{"formula": "spinel CoCr2O4", "sg": "Fd-3m", "xc": "r2SCAN", "ΔEf [eV per atom]": -2.14, "lab value": "formation enthalpy = -342.1 kcal/mol (298 K)"}
{"formula": "Pb3SnTi2O9", "sg": "P4/mmm", "xc": "PBE", "remark": "doubtful: it includes the strain energy of another functional's geometry", "ΔEf [eV per atom]": -1.91}
{"formula": "sodium bismuthate", "sg": "C2/m", "xc": "SevenNet-0 (machine-learned potential)", "ΔEf [eV per atom]": -1.18}
{"formula": "CsRbLi4Cl6", "sg": "C2/m", "xc": "PET-OMAD-S (machine-learned potential)", "ΔEf [eV per atom]": -1.91}
{"formula": "LuCrB3C", "sg": "Pbam", "xc": "PBE", "ΔEf [eV per atom]": -0.50}
{"formula": "Co2NiSi6", "sg": "C2/c", "xc": "MACE-MPA-0 (machine-learned potential)", "ΔEf [eV per atom]": -0.47}
{"formula": "GeSc2Se4", "sg": "I-4m2", "xc": "PBE", "ΔEf [eV per atom]": -1.20}
{"formula": "WHfS3Se", "sg": "P3m1", "xc": "LDA", "remark": "doubtful: it includes the strain energy of another functional's geometry", "ΔEf [eV per atom]": -1.07}
{"formula": "KInP2Te7", "sg": "C2", "xc": "PBEsol", "ΔEf [eV per atom]": -0.05}
{"formula": "ordered In1.5Ga0.5O3", "sg": "R32", "case": "R32 order with 38% unlike pairs", "xc": "PBE", "ΔEf [eV per atom]": -1.59}
{"formula": "niobium nitride", "sg": "P63mc", "xc": "revPBE", "remark": "doubtful: it includes the strain energy of another functional's geometry", "ΔEf [eV per atom]": -0.66, "lab value": "NbN (ε, hexagonal, P63/mmc): formation enthalpy = -234 kJ/mol"}
{"formula": "ordered Cd0.75Mg0.25S0.5Se0.5", "sg": "Cmm2", "xc": "PET-OMat-S (machine-learned potential)", "ΔEf [eV per atom]": -0.80}